With MACE-MPA-0 (machine-learned potential), we obtain for Bi$_{2}$GeS$_{2}$Te$_{2}$ in No. 119 (at a pressure of 2 GPa) a volume of 29 Å³/atom.
Calculations on a freestanding sheet of S$_{2}$Se$_{2}$SnV (uniaxially strained in-plane by +1.5%, normal to a shortest lattice vector, remaining dimensions unchanged) with PBE yield a work function of 5.7 eV.
Calculations on CdCu$_{4}$S$_{8}$Sn$_{2}$Zn in No. 111 (-0.5% equibiaxial strain in (001)) with PBEsol yield a volume of 20 Å³/atom.
Calculations on fcc copper with PBE+D3 yield a density of states within about 0.2 eV of the Fermi level of 0.298 states/eV per atom, a mean Fermi velocity of 10.94 10⁵ m/s, a shear modulus (Hill average) of 63.87 GPa, a Young's modulus (Hill average) of 169.6 GPa, a Poisson's ratio (Hill average) of 0.328 and a longitudinal speed of sound in a polycrystal of 5.206 km/s. In the lab, Cu (Fm-3m) shows a shear modulus of 46 GPa (99.90% pure), a Young's modulus of 117 GPa (fcc), a Poisson's ratio of 0.326 and a longitudinal speed of sound of 5010 m/s (298 K, rolled).